Sr(SCN)<sub>2</sub> (P-4m2) was studied in DD-r2SCANH with spin-orbit coupling, where its E<sub>g</sub>^dir − E<sub>g</sub> (DD-r2SCANH) equals 0.05 eV.